Crystal & Method & C–H distance in the transition state, breaking bond [Å] & r(H···O) of the newly forming bond in the transition structure [Å] & Modulus of the imaginary harmonic frequency of the transition structure on a rigid slab [cm⁻¹] & Q_ads^TS (Bader, net) [e] & E_ZPE(TS) − E_ZPE(IS) [eV] \\
\hline
cyclo[C(C(CH2)(CH3))CHCHC(CH3)(O)CHCH](ads) + O(ads) → cyclo[C(C(CH)(CH3))CHCHC(CH3)(O)CHCH](ads) + OH(ads) on Ru(10-11) & rev-vdW-DF2 & 1.47 & 1.38 & 1563 & -1.80 & -0.15 \\